Computed values

compound  case  method  remark  QTAIM charge of the B atom with the defect in the +4 charge state [e]
c-In2O3  B replacing In, Wyckoff position 24d, coordinated by 6 O at an average distance of 2.19 Å  r²SCAN  this charge state isn't settled  2.40